Computed values

trigonal Sn2PtSe6 (P-3m1), on the lattice of Sn2PtS6; rev-vdW-DF2; bulk elastic modulus 78 GPa
tetragonal Y2SiCrO8 (I-4), at 2 GPa; revPBE0; strong-absorption onset (α = 10 μm⁻¹) 2.931 eV; reflectivity at 589 nm 15.54 %; optical constant n at 589 nm 2.301; extinction coefficient k at 589 nm 0.000; optical constant n at 193 nm 1.762; extinction coefficient k at 193 nm 0.571